Calculations on Be2Zn3S4Se [I-4m2] with DFT-r2SCAN yield a mass density of 3.884 g cm⁻³, a mean nearest-neighbor separation of 2.247 Å, a cell parameter a of 3.692 Å, a unit-cell parameter c of 26.43 Å and a ⟨d⟩ from the Be site to its 4 NNs of 2.205 Å.
With DFT-PBEsol, we obtain for WC [Fm-3m] a mass density of 15.86 g cm⁻³, a mean nearest-neighbor separation of 2.173 Å, a cell parameter a of 4.345 Å and a ⟨d⟩ from the W site to its 6 NNs of 2.173 Å. Experimentally, it has a = 4.25 Å (β, B1 (rock-salt), spark-prepared under oil). Experimentally, WC (P-6m2) has a density of 15.6 g/cm³ (298 K).
Calculations on CuAlSSe [C2/m] with DFT-r2SCAN yield a mass density of 4.598 g cm⁻³, a mean nearest-neighbor separation of 2.337 Å, a cell parameter a of 13.88 Å, a unit-cell parameter b of 3.621 Å, a unit-cell parameter c of 6.266 Å and a β (conventional cell) of 112.4 deg.
Calculations on CuAu2P [P4/mmm] with DFT-r2SCAN yield a mass density of 12.98 g cm⁻³, a mean nearest-neighbor separation of 2.740 Å, a cell parameter a of 3.352 Å, a unit-cell parameter c of 5.558 Å and a ⟨d⟩ from the P site to its 14 NNs of 2.932 Å.
Calculations on AlIrZrBe [F-43m] with DFT-r2SCAN yield a mass density of 8.890 g cm⁻³, a mean nearest-neighbor separation of 2.686 Å, a cell parameter a of 6.203 Å and a ⟨d⟩ from the Be site to its 8 NNs of 2.686 Å.
With DFT-r2SCAN, we obtain for AuTlThSe3 [Cmcm] a mass density of 8.518 g cm⁻³, a mean nearest-neighbor separation of 2.797 Å, a cell parameter a of 4.259 Å, a unit-cell parameter b of 14.55 Å, a unit-cell parameter c of 10.95 Å and a ⟨d⟩ from the Au site to its 4 NNs of 2.652 Å.
With DFT-r2SCAN, we obtain for Al2Ba3Se6 [I4/mmm] a mass density of 4.850 g cm⁻³, a mean nearest-neighbor separation of 2.691 Å, a cell parameter a of 4.946 Å, a unit-cell parameter c of 26.31 Å and a mean radius of the first coordination shell around the selenium site of 2.524 Å.
Calculations on TlRhVLi [F-43m] with DFT-PBEsol yield a mass density of 10.15 g cm⁻³, a mean nearest-neighbor separation of 2.687 Å, a cell parameter a of 6.205 Å and a ⟨d⟩ from the V site to its 8 NNs of 2.687 Å.
Calculations on ordered Sn0.25Si0.75Te2 [C2] with DFT-HSE06 yield a mass density of 4.660 g cm⁻³, a mean nearest-neighbor separation of 2.533 Å, a cell parameter a of 9.255 Å, a unit-cell parameter b of 10.18 Å, a unit-cell parameter c of 9.260 Å and a β (conventional cell) of 90.04 deg.
Calculations on Hg2RaP2 [P-3m1] with DFT-r2SCAN yield a mass density of 8.471 g cm⁻³, a mean nearest-neighbor separation of 2.791 Å, a cell parameter a of 4.471 Å, a unit-cell parameter c of 7.805 Å and a ⟨d⟩ from the Hg site to its 4 NNs of 2.714 Å.
With DFT-PBEsol, we obtain for CdZnRu2Sc8 [I4/mmm] a mass density of 5.082 g cm⁻³, a mean nearest-neighbor separation of 2.841 Å, a cell parameter a of 4.522 Å, a unit-cell parameter c of 23.64 Å and a ⟨d⟩ from the Cd site to its 8 NNs of 2.958 Å.
Calculations on Ag6Co [R-3m] with DFT-PBEsol yield a mass density of 10.60 g cm⁻³, a mean nearest-neighbor separation of 2.753 Å, a cell parameter a of 2.808 Å, a unit-cell parameter c of 48.57 Å and a ⟨d⟩ from the Ag site to its 12 NNs of 2.829 Å.
With r2SCAN+rVV10, we obtain for SiSb2Te4 [R3m] (R3m atomic arrangement with 10% mixed pairs) a mass density of 6.247 g cm⁻³, a mean nearest-neighbor separation of 2.965 Å, a cell parameter a of 4.224 Å and a unit-cell parameter c of 80.73 Å.
With rVV10, we obtain for VZrHfTe6 [R3] a mass density of 6.733 g cm⁻³, a mean nearest-neighbor separation of 2.832 Å, a cell parameter a of 6.797 Å, a unit-cell parameter c of 20.09 Å and a ⟨d⟩ from the Te site to its 3 NNs of 2.874 Å.
With DFT-HSE06, we obtain for NbAl3O7 [Pnma] a mass density of 3.365 g cm⁻³, a mean nearest-neighbor separation of 1.742 Å, a cell parameter a of 7.448 Å, a unit-cell parameter b of 9.684 Å, a unit-cell parameter c of 7.823 Å and a mean radius of the first coordination shell around the aluminum site of 2.269 Å.
With DFT-r2SCAN, we obtain for Ga8Pt3Pd [Pm-3m] a mass density of 9.943 g cm⁻³, a mean nearest-neighbor separation of 2.566 Å, a cell parameter a of 5.931 Å and a ⟨d⟩ from the Ga site to its 4 NNs of 2.568 Å.
Calculations on ordered Fe5Al0.5Ga2.5 [Immm] with DFT-PBEsol yield a mass density of 8.055 g cm⁻³, a mean nearest-neighbor separation of 2.521 Å, a cell parameter a of 7.143 Å, a unit-cell parameter b of 7.294 Å, a unit-cell parameter c of 7.391 Å and a ⟨d⟩ from the Al site to its 12 NNs of 2.588 Å.
Calculations on Mg2ZrTaN4 [Imma] (Imma order with 46% unlike pairs) with DFT-r2SCAN yield a mass density of 7.177 g cm⁻³, a mean nearest-neighbor separation of 2.183 Å, a cell parameter a of 6.211 Å, a unit-cell parameter b of 6.330 Å and a unit-cell parameter c of 8.869 Å.
With DFT-r2SCAN, we obtain for Nb5Zr2 [I4/mmm] a mass density of 7.888 g cm⁻³, a mean nearest-neighbor separation of 2.878 Å, a cell parameter a of 3.337 Å, a unit-cell parameter c of 24.46 Å and a ⟨d⟩ from the Zr site to its 8 NNs of 3.093 Å.
Calculations on SnZr4S7Se3 [P3m1] with r2SCAN+D3(BJ) yield a mass density of 4.426 g cm⁻³, a mean nearest-neighbor separation of 2.591 Å, a cell parameter a of 3.706 Å, a unit-cell parameter c of 29.80 Å and a ⟨d⟩ from the Zr site to its 6 NNs of 2.596 Å.
Calculations on ZnSnSe2 [P3m1] with rev-vdW-DF2 yield a mass density of 5.085 g cm⁻³, a mean nearest-neighbor separation of 2.577 Å, a cell parameter a of 4.029 Å, a unit-cell parameter c of 15.89 Å and a ⟨d⟩ from the Se site to its 3 NNs of 2.577 Å.
Calculations on Sc2FeGe4Sn2 [I4/mmm] with DFT-PBEsol yield a mass density of 6.580 g cm⁻³, a mean nearest-neighbor separation of 2.644 Å, a cell parameter a of 4.292 Å, a unit-cell parameter c of 18.46 Å and a ⟨d⟩ from the Ge site to its 3 NNs of 2.514 Å.
Calculations on Ti5Sc3C8 [R-3m] with DFT-r2SCAN yield a mass density of 4.415 g cm⁻³, a mean nearest-neighbor separation of 2.199 Å, a cell parameter a of 6.288 Å, a unit-cell parameter c of 15.50 Å and a ⟨d⟩ from the C site to its 6 NNs of 2.229 Å.
With DFT-r2SCAN, we obtain for Al4Ni2CoZr [P4/mmm] a mass density of 5.734 g cm⁻³, a mean nearest-neighbor separation of 2.550 Å, a cell parameter a of 4.003 Å, a unit-cell parameter c of 6.787 Å and a ⟨d⟩ from the Zr site to its 12 NNs of 2.806 Å.